{"formula": "cubic BN", "sg": "F-43m", "case": "(110)-oriented surface, film 8.9 angstroms in thickness", "xc": "PBE", "remark": "doubtful: it includes the strain energy of another functional's geometry", "surface energy [J/m²]": 3.10}
{"formula": "Si-III", "case": "(001)-oriented surface, H-terminated 6.7 Å slab", "xc": "HSE06", "ionization potential [eV]": 4.73}
{"formula": "cubic ordered Mg0.75Cd0.25", "sg": "Pm-3m", "case": "(111)-oriented surface, film 12.7 angstroms in thickness", "xc": "PBEsol", "density of states within about 0.2 eV of the Fermi level [states/eV per atom]": 0.463}
{"formula": "chalcopyrite CuGaSe2", "sg": "I-42d", "case": "(110)-oriented surface, film 3.9 angstroms in thickness", "xc": "PBE", "remark": "doubtful: it includes the strain energy of another functional's geometry", "surface energy [J/m²]": 0.23}
{"formula": "willemite-II Si3N4", "sg": "I-43d", "case": "Ge-for-Si substitution (Ge(Si)), on 1 of 12 sublattice sites", "xc": "MACE-MPA-0 (machine-learned potential)", "substitution energy [eV]": 2.50}
{"formula": "trigonal PtMoSe3Te", "sg": "P3m1", "case": "I-for-Te substitution (I(Te)), on 1 of 4 sublattice sites", "xc": "LDA", "remark": "doubtful: it includes the strain energy of another functional's geometry", "substitution energy [eV]": 0.07}
{"formula": "orthorhombic HInO2", "sg": "Pmn2_1", "case": "neutral vacant In site (Va(In)), 32-atom cell, μi = μi(pure element)", "xc": "PBEsol", "remark": "doubtful: it includes the strain energy of another functional's geometry", "defect formation energy [eV]": 9.39}
{"formula": "orthorhombic ordered Ga0.5Al0.5N", "sg": "Pmn2_1", "case": "As-for-N substitution (As(N)) (next to 1 Al and 3 Ga), on 1 of 16 sublattice sites", "xc": "PBE", "calculated widest gap near the Fermi level [eV]": 2.133, "calculated gap between filled and empty levels [eV]": 2.133}